Calculations on tetragonal VLi2CsO4 in I-42m with r2SCAN yield a m_e* of 2.95 mₑ.

Calculations on triclinic ordered Cu2ZnSiSe2.5S1.5 in P1 with r²SCAN+rVV10+SOC yield a m_e* of 0.18 mₑ.

With LDA, we obtain for trigonal CdYCsBr6 in P312 a m_e* of 0.53 mₑ.

With r²SCAN+D4, we obtain for tetragonal ordered Cs0.25K0.25Rb0.5AgTe in I4mm a m_e* of 0.19 mₑ.